First-principles data

| Formula | Space group | System | Functional | Remark | Result |
|---|---|---|---|---|---|
| In3Sc3Sb2Te4 | P-1, No. 2 | - | SevenNet-l3i5 (machine-learned potential) | - | θ_D from the mean sound velocity 174.9 K |
| Ni2ZrMg | - | film, in (010) orientation,, ~10 Å thick, indexed on the ordered crystal's axes, outermost Mg replaced by Cd | r²SCAN | - | DOS within ~0.2 eV of E_F 0.725 states/eV per atom |
| CuYSe2 | P2_1/c, No. 14 | - | PBEsol | - | calculated widest DOS gap near the Fermi level E_F 0.825 eV; calculated HOMO-LUMO gap 0.825 eV |
| Sn5Si7 | Pmm2, No. 25 | neutral Si vacancy (V_Si) (site 3 of 7), 24-atom supercell, Sn-rich conditions | rev-vdW-DF2 | doubtful: it includes the strain energy of another functional's geometry | formation energy E_f 2.13 eV |